When antifluorite dilithium telluride [Fm-3m] is calculated with r2SCAN+rVV10, the magnetic moment is 0.00 Bohr magnetons per atom.
We ran r²SCAN on NaLi5As2 [P4/mmm] and found that its magnetic moment is 0.00 Bohr magnetons per atom.
When cesium palladium(IV) bromide [P-3m1] is calculated with rev-vdW-DF2, the magnetic moment is 0.00 Bohr magnetons per atom.
When CsWO<sub>2</sub>F<sub>3</sub> [Ima2] is calculated with r²SCAN, the magnetic moment is 0.00 Bohr magnetons per atom.
When AlTh<sub>2</sub>SiN<sub>5</sub> [Ima2] is calculated with r²SCAN, the magnetic moment is 0.00 Bohr magnetons per atom.
When NaLi<sub>2</sub>Ge [Fm-3m] is calculated with r²SCAN, the magnetic moment is 0.00 Bohr magnetons per atom.
When LaI<sub>2</sub>Br [Cmcm] is calculated with r2SCAN+rVV10, the magnetic moment is 0.00 Bohr magnetons per atom.
When Lu<sub>3</sub>MgPd<sub>4</sub> [Im-3m] is calculated with r²SCAN, the magnetic moment is 0.00 Bohr magnetons per atom.
When AlAsO4 [Cmcm] is calculated with HSE, the magnetic moment is 0.00 Bohr magnetons per atom.
When Tl<sub>2</sub>PbS<sub>2</sub> [P-3m1] is calculated with optB86b-vdW, the magnetic moment is 0.00 Bohr magnetons per atom.
We ran r²SCAN on EuNbN<sub>2</sub> [R-3m] and found that its magnetic moment is 0.00 Bohr magnetons per atom.
We ran r2SCAN+rVV10 on BaSn<sub>2</sub>P<sub>2</sub> [R-3m] and found that its magnetic moment is 0.00 Bohr magnetons per atom.
When MgZrRhTl [F-43m] is calculated with r2SCAN+rVV10, the magnetic moment is 0.00 Bohr magnetons per atom.
We ran r2SCAN+rVV10 on Rb<sub>4</sub>KBi<sub>2</sub> [R-3m] and found that its magnetic moment is 0.00 Bohr magnetons per atom.
When PdTa<sub>2</sub>Se<sub>6</sub> [C2/m] is calculated with GGA-PBEsol, the magnetic moment is 0.00 Bohr magnetons per atom.
We ran r2SCANh on Cs2CuHCl6 [I4/mmm] and found that its magnetic moment is 0.00 Bohr magnetons per atom.